Within GGA-PBEsol, Pb2SnSSe2 [Imm2] (remark: without LO-TO splitting) is found to have an ω_max(Γ) of 177 cm⁻¹.

Y2GeCl2 [R-3m] was studied in SevenNet-0+D3(BJ) (machine-learned potential) (remark: without LO-TO splitting), where its ω_max(Γ) equals 208 cm⁻¹.

Pd4Au [Immm] was studied in GGA-PBEsol (remark: without LO-TO splitting), where its ω_max(Γ) equals 207 cm⁻¹.

Within MACE-MPA-0 (machine-learned potential), CoNi3Cu4 [R3m] (remark: without LO-TO splitting) is found to have an ω_max(Γ) of 264 cm⁻¹.